Calculated properties

cubic SrPd2 (111)/rhombohedral Bi4Se3 (0001) interface
functional: r²SCAN+rVV10
work of separation: 1.57 J/m²
shortest distance across: 2.71 Å
contact potential: -1.58 eV

cubic perovskite-structured KTaO3 (110) with a NiAl (110) overlayer
functional: r²SCAN+rVV10
remark: this method failed its lab check
work of separation: 1.02 J/m²
work of adhesion (at most twice the metal's surface energy): 1.02 J/m²
contact angle: 119 degrees

tetragonal AlGaAs2 (112) [zincblende (110)]/cubic ZnGa2O4 (110) interface
functional: r²SCAN+rVV10
work of separation: 1.39 J/m²
shortest distance across: 1.80 Å
interface dipole: -0.04 eV

cubic Cu15Si4 (100)/tetragonal Ba2ZrS4 (001) interface
functional: r²SCAN+rVV10
remark: this method failed a lab check: work of separation
work of separation: 1.00 J/m²

monoclinic HgCdO2 (11-1)/cubic ScF3 (110) interface
functional: r²SCAN+rVV10
work of separation: 0.77 J/m²
shortest distance across: 2.04 Å
interface dipole: -2.40 eV

P6/mmm ScB2(0001) on P-3m1 Co2AlSi2(11-20)
functional: r²SCAN+rVV10
work of separation: 4.33 J/m²
shortest distance across: 2.07 Å
contact potential: 0.72 eV

cubic TmIn3 (110)/trigonal Sm2O2S (01-11) interface
functional: r²SCAN+rVV10
remark: this method failed a lab check: work of separation
work of separation: 1.26 J/m²

Pm-3m SrZrO3(110) on C2/m BaBiO3(10-1)
functional: r²SCAN+rVV10
work of separation: 2.24 J/m²
shortest distance across: 2.07 Å
interface dipole: -0.10 eV

cubic ZrO2 (111)/orthorhombic BaCO3 (001) interface
functional: r²SCAN+rVV10
work of separation: 0.34 J/m²
shortest distance across: 2.68 Å
interface dipole: 0.62 eV

tetragonal InGaP2 (100) [zincblende (110)]/tetragonal Li2CN2 (101) interface
functional: r²SCAN+rVV10
work of separation: 0.41 J/m²
shortest distance across: 2.39 Å
interface dipole: 1.46 eV

Fm-3m TiC(100) on P-3m1 Ag2F(01-11)
functional: r²SCAN+rVV10
work of separation: 1.93 J/m²
shortest distance across: 2.13 Å
contact potential: -0.16 eV

monoclinic TaAs2 (20-1)/orthorhombic Sr2Sn (001) interface
functional: r²SCAN+rVV10
remark: this method failed a lab check: work of separation
work of separation: 1.60 J/m²

cubic HoN (100)/tetragonal SnO (001) interface
functional: r²SCAN+rVV10
work of separation: 0.43 J/m²
shortest distance across: 3.54 Å
interface dipole: -0.43 eV

P63/mcm Ti5Si3(10-10) on Fd-3m PrPt2(100)
functional: r²SCAN+rVV10
work of separation: 3.51 J/m²
shortest distance across: 2.42 Å
contact potential: -0.51 eV

cubic NiAl (110)/hexagonal BeO (10-10) interface
functional: r²SCAN+rVV10
remark: this method failed a lab check: work of separation
work of separation: 0.59 J/m²

tetragonal K2HgO2 (001)/tetragonal MgAs4 (101) interface
functional: r²SCAN+rVV10
work of separation: 0.49 J/m²
shortest distance across: 1.91 Å
interface dipole: -1.67 eV

cubic HfO2 (111)/rhombohedral RbErS2 (0001) interface
functional: r²SCAN+rVV10
work of separation: 0.20 J/m²
shortest distance across: 2.96 Å
interface dipole: 1.19 eV

F-43m GaN(110) on Pnma NdGaO3(001)
functional: r²SCAN+rVV10
work of separation: 2.60 J/m²
shortest distance across: 1.87 Å
interface dipole: 0.46 eV

fluorite-structured NiSi2 (111) with a TiN (001) overlayer
functional: r²SCAN+rVV10
work of separation: 1.54 J/m²
work of adhesion (at most twice the metal's surface energy): 1.54 J/m²
contact angle: 98 degrees
spacing: 2.13 Å

orthorhombic PdS2 (001)/cubic Ge (100) interface
functional: r²SCAN+rVV10
work of separation: 0.96 J/m²
shortest distance across: 2.50 Å
interface dipole: 0.49 eV

Pca21 ZrO2(100) on P-3m1 Ge2Sb2Te5(0001)
functional: r²SCAN+rVV10
work of separation: 0.30 J/m²
shortest distance across: 3.08 Å
interface dipole: 0.32 eV

Cmcm ZrGe2(001) on I-42d AgGaTe2(101)
functional: r²SCAN+rVV10
remark: this method failed a lab check: work of separation
work of separation: 0.88 J/m²

cubic BP (110)/orthorhombic BaMgF4 (010) interface
functional: r²SCAN+rVV10
work of separation: 0.31 J/m²
shortest distance across: 1.48 Å
interface dipole: 1.69 eV

tetragonal La2BiO2 (101)/cubic PbSe (110) interface
functional: r²SCAN+rVV10
remark: this method failed a lab check: work of separation
work of separation: 0.67 J/m²

cubic Ir2P (110)/hexagonal AlN (11-20) interface
functional: r²SCAN+rVV10
remark: this method failed a lab check: work of separation
work of separation: 2.40 J/m²

monoclinic Ga2O3 (100)/tetragonal AgAlSe2 (101) interface
functional: r²SCAN+rVV10
work of separation: 0.80 J/m²
shortest distance across: 1.80 Å
interface dipole: -1.02 eV

Pm-3m HoMg(100) on I4/m Nb5Se4(110)
functional: r²SCAN+rVV10
work of separation: 2.01 J/m²
shortest distance across: 2.70 Å
contact potential: -0.74 eV

trigonal Li2CeN2 (0001)/rhombohedral InSe (0001) interface
functional: r²SCAN+rVV10
work of separation: 0.40 J/m²
shortest distance across: 2.62 Å
interface dipole: -1.66 eV

hexagonal Ti3SiC2 (0001)/orthorhombic MoP2 (010) interface
functional: r²SCAN+rVV10
work of separation: 3.52 J/m²
shortest distance across: 2.30 Å
contact potential: -0.07 eV

tetragonal YSi2 (001)/tetragonal CaHI (001) interface
functional: r²SCAN+rVV10
remark: this method failed a lab check: work of separation
work of separation: 0.36 J/m²

Fd-3m HfW2(100) on Im-3m Li(100)
functional: r²SCAN+rVV10
work of separation: 2.44 J/m²
shortest distance across: 2.62 Å
contact potential: 1.08 eV

orthorhombic ZrPtGe (001)/hexagonal WSe2 (0001) interface
functional: r²SCAN+rVV10
remark: this method failed a lab check: work of separation
work of separation: 0.74 J/m²